Calculated properties

WC run on WC-type molybdenum monocarbide, under biaxial strain of +2% in the (10-10) plane finished: mean density of states in a window of roughly ±0.2 eV centred on EF = 0.225 states/eV per atom, average band velocity magnitude at EF = 5.294 10⁵ m/s
r²SCAN run on Ga₃Al₂N₃P₂ (R3m, No. 160), lattice fixed to that of Ga₃Al₂N₃As₂ finished: mean density of states in a window of roughly ±0.2 eV centred on EF = 0.067 states/eV per atom
HSE run on Mo₂Ir (I4/mmm, No. 139) finished: mean density of states in a window of roughly ±0.2 eV centred on EF = 0.378 states/eV per atom, average band velocity magnitude at EF = 7.194 10⁵ m/s
DFT-LDA run on CrRh (Pmma, No. 51), at p = 2 GPa finished: mean density of states in a window of roughly ±0.2 eV centred on EF = 1.015 states/eV per atom, average band velocity magnitude at EF = 3.476 10⁵ m/s
rSCAN run on PdCuGa2 (Fm-3m) finished: mean density of states in a window of roughly ±0.2 eV centred on EF = 0.202 states/eV per atom, average band velocity magnitude at EF = 12.36 10⁵ m/s
r²SCAN run on LaAuSn (P63mc), +1% biaxial strain in the (0001) plane (remark: doubtful: the average over energy may be far from the value at the Fermi level itself, and can even change the other way) finished: mean density of states in a window of roughly ±0.2 eV centred on EF = 0.219 states/eV per atom
optPBE-vdW run on Hf2V3Co (R-3m), +2% uniaxial strain along [11-20], other dimensions held finished: mean density of states in a window of roughly ±0.2 eV centred on EF = 0.862 states/eV per atom, strain energy Es = 4.214 meV atom⁻¹, uniaxial stress σ (positive in tension) = 4.417 GPa
TASK run on TiZrGe (Pmm2) finished: mean density of states in a window of roughly ±0.2 eV centred on EF = 0.720 states/eV per atom